Calculated properties

Crystal; Symmetry; Functional; NN Pt–F separation [Å]
orthorhombic platinum(VI) fluoride; Pnma; r²SCAN+rVV10; 1.86